Simulation summary

1. Ta2NiS4 (P-3m1, No. 164), 2D form, 1L: DFT-LDA mean density of states in a window of roughly ±0.2 eV centred on E_F 0.546 states/eV per atom, largest atomic spin magnetic moment 0.000 μB
2. TiTaGe (I4/mmm): DFT-LDA mean density of states in a window of roughly ±0.2 eV centred on E_F 0.607 states/eV per atom
3. Ir2Rh (P-3m1, No. 164), (10-10)-oriented surface, 9.3 Å thick: HSE vacuum work function 5.2 eV
4. Mg7In2 (P-31m, No. 162), neutral O interstitial defect, 27 atoms per supercell: GGA-PBEsol mean density of states in a window of roughly ±0.4 eV centred on E_F 0.389 states/eV per atom
5. ordered GaTe0.125Se0.625S0.25 (P1, No. 1): HSE12s computed largest gap near E_F 1.446 eV, computed energy separation between the highest filled and lowest empty states 1.446 eV
6. BaMg2Ag4 (I4/mmm, No. 139), neutral missing Ba atom, 28 atoms per supercell: GGA-PBEsol mean density of states in a window of roughly ±0.4 eV centred on E_F 0.365 states/eV per atom
7. CaMg3Al8 (P3m1, No. 156), Ga substitutional on Al (site 4 of 4), 1 of 24 replaced: PET-OMat-S (machine-learned potential) substitution energy -0.1 eV
8. Na2PtTe2 (Cmc21), P substituting for Te (5-fold site), 1 in 12: DD-PBE0 computed largest gap near E_F 0.667 eV, computed energy separation between the highest filled and lowest empty states 0.667 eV, total magnetic moment per cell 1 μB, largest atomic spin magnetic moment 0.287 μB
9. ordered Rb0.5K1.5AuP (Pm, No. 6), neutral antisite Au on the K sublattice (site 3 of 3), 32-atom cell, μ_i = μ_i(pure element): r2SCAN+D3(BJ) ΔE_f 1.5 eV
10. YNbO4 (P2/c), (010) surface, 5.4 Å film: HSE electron affinity (EA) 2.6 eV
11. β-WB (Cmcm), Ga substituting for B, 1 in 14: r²SCAN mean density of states in a window of roughly ±0.4 eV centred on E_F 0.360 states/eV per atom
12. Mg5Ag4Cu (P4/mmm, No. 123), In substitutional on Ag (8-fold site), 1 of 16 replaced: GGA-PBEsol mean density of states in a window of roughly ±0.4 eV centred on E_F 0.282 states/eV per atom
13. Ir3Si2 (P-3m1, No. 164), (11-20)-oriented surface, 6.0 Å thick: HSE12 vacuum work function 5.0 eV
14. TiAuAl (F-43m, No. 216): EV93 birefringence (n_e − n_o) 0.000
15. IrRh2Pt (R-3m, No. 166): HSE12s mean density of states in a window of roughly ±0.2 eV centred on E_F 0.796 states/eV per atom, average electron speed at the Fermi level 6.477 10⁵ m/s
16. Ir3Ga2Al (P4/mmm, No. 123), (110)-oriented surface, 8.5 Å thick: optB88-vdW (remark: doubtful: it includes the strain energy of another functional's geometry) γ_surf 1.5 J m⁻²